DFT results

| crystal | symmetry | case | functional | density of states within about 0.4 eV of the Fermi level [states/eV per atom] |
|---|---|---|---|---|
| HfAlC2 | #123 | neutral vacancy on the Hf sublattice (V_{Hf}), 32-atom host supercell | optB88-vdW | 0.534 |